Calculations on Ta5TiC3Si3 (Cm, no. 8) with PW91 yield a D(E) averaged from about 0.4 eV below to about 0.4 eV above E_F of 0.428 states/eV per atom.
With r²SCAN+rVV10, we obtain for MgCu2O3 (P4mm, no. 99) (at 12 GPa) (remark: doubtful) a D(E) averaged from about 0.4 eV below to about 0.4 eV above E_F of 0.480 states/eV per atom.
Calculations on Ti5Nb2N7 (C2/m) (+2.25% biaxial strain in the (010) plane, other dimensions held) with GGA-PBE yield a D(E) averaged from about 0.4 eV below to about 0.4 eV above E_F of 0.474 states/eV per atom, a total energy per atom referenced to zero strain of 20.22 meV atom⁻¹ and an avg. in-plane stress (+ = tension) of 13.70 GPa.
With GGA-PBEsol, we obtain for MgZn2-type HfAl2 a D(E) averaged from about 0.4 eV below to about 0.4 eV above E_F of 0.354 states/eV per atom.
With DFT-LDA, we obtain for TiHf2TaO8 (Pmmm, no. 47) (remark: doubtful) a D(E) averaged from about 0.4 eV below to about 0.4 eV above E_F of 0.316 states/eV per atom.
Calculations on InBN2 (R32, no. 155) (at 4 GPa) with rev-vdW-DF2 yield a D(E) averaged from about 0.4 eV below to about 0.4 eV above E_F of 0.125 states/eV per atom.
With DFT-LDA, we obtain for ordered In0.5Al0.5Sb (Cm, no. 8) (uniaxially strained by -1% along [010]) a D(E) averaged from about 0.4 eV below to about 0.4 eV above E_F of 0.520 states/eV per atom.
With MS2, we obtain for GeSi5C5Sn (Pm, no. 6) a D(E) averaged from about 0.4 eV below to about 0.4 eV above E_F of 0.103 states/eV per atom.
Calculations on TiRuIr2O8 (Cmm2, no. 35) (uniaxially strained by -0.8% along [010]) with GGA-PBEsol yield a D(E) averaged from about 0.4 eV below to about 0.4 eV above E_F of 0.484 states/eV per atom.
With GGA-PBEsol, we obtain for NbW3O8 (Cm, no. 8) (with the lattice vectors of NbV3O8) (remark: doubtful: a control may not isolate what it is meant to, or may not be quite as described) a D(E) averaged from about 0.4 eV below to about 0.4 eV above E_F of 0.396 states/eV per atom.
With WC, we obtain for Y3MnB7 (Cmcm, no. 63) a D(E) averaged from about 0.4 eV below to about 0.4 eV above E_F of 0.309 states/eV per atom, a spin polarization ratio near the Fermi energy of -18.17 % and a highest spin moment of any atom of 0.377 Bohr magnetons.
With WC, we obtain for Hf5ZrN6 (P-6m2) a D(E) averaged from about 0.4 eV below to about 0.4 eV above E_F of 0.251 states/eV per atom.
With WC, we obtain for Fe8Co7Ni (P4/mmm, no. 123) (+0.5% (001) biaxial strain) a D(E) averaged from about 0.4 eV below to about 0.4 eV above E_F of 0.809 states/eV per atom, a spin polarization ratio near the Fermi energy of -59.08 % and a highest spin moment of any atom of 2.844 Bohr magnetons.
With rev-vdW-DF2, we obtain for Sr2Hf2Pb2Bi (Cc, no. 9) (+3% shear, axes [001] and [010]) a D(E) averaged from about 0.4 eV below to about 0.4 eV above E_F of 0.721 states/eV per atom.
With GGA-PBEsol, we obtain for Nb2ZrSiO8 (Pmm2, no. 25) (with the lattice vectors of Nb2ZrTiO8) (remark: doubtful) a D(E) averaged from about 0.4 eV below to about 0.4 eV above E_F of 0.451 states/eV per atom.
With GGA-PBE, we obtain for HfZr2Ni3 (Amm2, no. 38) (uniaxially strained by +1.2% along [100]) a D(E) averaged from about 0.4 eV below to about 0.4 eV above E_F of 0.792 states/eV per atom, a total energy per atom referenced to zero strain of 0.841 meV atom⁻¹ and an axial stress under uniaxial loading (tensile positive) of 1.327 GPa.
With GGA-PBEsol, we obtain for Fe2CoPtNi8 (Amm2, no. 38) (uniaxially strained by -1.2% along [001]) a D(E) averaged from about 0.4 eV below to about 0.4 eV above E_F of 1.069 states/eV per atom, a spin polarization ratio near the Fermi energy of -50.50 %, a highest spin moment of any atom of 2.772 Bohr magnetons, a total energy per atom referenced to zero strain of 1.437 meV atom⁻¹ and an axial stress under uniaxial loading (tensile positive) of -3.502 GPa.
With GGA-PBEsol, we obtain for Ti7C2N5 (C2/m) (C2/m order with 52% unlike pairs) a D(E) averaged from about 0.4 eV below to about 0.4 eV above E_F of 0.346 states/eV per atom.
Calculations on VNbC2 (R-3m, no. 166) with MS2 yield a D(E) averaged from about 0.4 eV below to about 0.4 eV above E_F of 0.433 states/eV per atom.
Calculations on Hf3W2Si3 (P6_3/mcm, no. 193) with GGA-PBE yield a D(E) averaged from about 0.4 eV below to about 0.4 eV above E_F of 0.493 states/eV per atom.
Calculations on a two-dimensional structure of niobium disulfide (with the lattice vectors of MoS2) with GGA-PBE yield a D(E) averaged from about 0.4 eV below to about 0.4 eV above E_F of 0.488 states/eV per atom.
Calculations on Mo3ReS8 (Imm2) (-1.5% biaxial strain in the (010) plane) with r²SCAN+rVV10 yield a D(E) averaged from about 0.4 eV below to about 0.4 eV above E_F of 0.220 states/eV per atom.
Calculations on HfZrNb2O8 (P-4m2, no. 115) (-3% (001) biaxial strain) with WC (remark: doubtful) yield a D(E) averaged from about 0.4 eV below to about 0.4 eV above E_F of 0.546 states/eV per atom.
Calculations on ZrTiSiGe (Pm, no. 6) (uniaxially strained by +0.8% along [010]) with r²SCAN yield a D(E) averaged from about 0.4 eV below to about 0.4 eV above E_F of 0.368 states/eV per atom.
With DFT-LDA, we obtain for MnFePtNi (Pmmm, no. 47) (-1.2% (001) biaxial strain) a D(E) averaged from about 0.4 eV below to about 0.4 eV above E_F of 1.136 states/eV per atom, a highest spin moment of any atom of 2.629 Bohr magnetons, a total energy per atom referenced to zero strain of 3.589 meV atom⁻¹ and an avg. in-plane stress (+ = tension) of -4.057 GPa.
Calculations on vanadium dioxide (I4_1/amd, no. 141) with SCAN yield a D(E) averaged from about 0.4 eV below to about 0.4 eV above E_F of 0.545 states/eV per atom, a spin polarization ratio near the Fermi energy of 99.92 % and a highest spin moment of any atom of 1.121 Bohr magnetons.
Calculations on TaMo5N6 (C2/m, no. 12) (under biaxial strain of +3% in the (001) plane, other dimensions fixed) with GGA-PBE yield a D(E) averaged from about 0.4 eV below to about 0.4 eV above E_F of 0.437 states/eV per atom.
With DFT-LDA, we obtain for Fe3RhCo2 (Pmma, no. 51) a D(E) averaged from about 0.4 eV below to about 0.4 eV above E_F of 0.903 states/eV per atom, a spin polarization ratio near the Fermi energy of -56.36 % and a highest spin moment of any atom of 2.932 Bohr magnetons.
With GGA-PBEsol, we obtain for Ti3V2Si3 (P63/mcm) a D(E) averaged from about 0.4 eV below to about 0.4 eV above E_F of 0.681 states/eV per atom.
Calculations on Ta5W2C7 (R-3m, no. 166) (uniaxially strained by -2% along [1-100]) with GGA-PBE yield a D(E) averaged from about 0.4 eV below to about 0.4 eV above E_F of 0.365 states/eV per atom, a total energy per atom referenced to zero strain of 6.220 meV atom⁻¹ and an axial stress under uniaxial loading (tensile positive) of -9.242 GPa.
With rSCAN, we obtain for TaZr4Ti3Si8 (Pm, no. 6) a D(E) averaged from about 0.4 eV below to about 0.4 eV above E_F of 0.353 states/eV per atom.
Calculations on linnaeite (tricobalt tetrasulfide) (+1.5% (001) biaxial strain) with GGA-PBE yield a D(E) averaged from about 0.4 eV below to about 0.4 eV above E_F of 0.688 states/eV per atom, a total energy per atom referenced to zero strain of 3.619 meV atom⁻¹ and an avg. in-plane stress (+ = tension) of 2.751 GPa.